Calculated properties

* TlOs$_{2}$O$_{8}$P (space group I4/mmm, no. 139): DFT (r2SCAN) volume 14.5 Å³ per atom
* Co$_{4}$Tl$_{2}$O$_{7}$ (space group Imm2, no. 44): r2SCAN+U net magnetization 0.15 μ_B/atom